First-principles data

We ran optB88-vdW//rev-vdW-DF2 on the decomposition of CH3CH2CH2CH3* into CH3CH2CH2CH2* and H* over the Mo/Si-terminated (110) facet of MoSi2 in its tetragonal phase (remark: not checked against measurements) and found that its ΔE_r (each adsorbed species calculated separately) is 0.26 eV.
When dissociation of adsorbed C2H6 into adsorbed C2H5 and an adsorbed H atom on Ni-terminated δ-Ni2Si(100) (axes b < a < c) is calculated with r²SCAN+rVV10//rev-vdW-DF2 (remark: not checked against measurements), the ΔE_r (each adsorbed species calculated separately) is 0.23 eV.
When the reaction Ru(tmm)(CO)3 → Ru(tmm)(CO)2* + CO (Ru(tmm)(CO)3 = tricarbonyl(trimethylenemethane)ruthenium) at a full inhibitor layer of acetic acid (bound by AcOH + OH* → C2H3O2* + H2O; 5.4 per nm²) on amorphous Al2O3 with 7.2 OH/nm² (cell footprint 1.11 nm²) is calculated with ωB97M-V//r²SCAN+rVV10 (remark: not checked against measurements; a surface atom is drawn up, over an unknown barrier; one patch of a glass that a learned potential made; the reference layer relaxed to a lower form; the slab has a lower form), the ΔE_rxn (separated reactants → adsorbed products) is 1.45 eV and the net reaction energy with reactants and products at infinite separation is 1.62 eV.
When BH2N(C(CH3)(NCH3))(CH3)* → Me-amd* + BH2* on the Ru(0001) surface (Me-amd: N,N'-dimethylacetamidinate) is calculated with optB88-vdW//rev-vdW-DF2 (remark: not checked against measurements), the ΔE_r (each adsorbed species calculated separately) is 0.55 eV.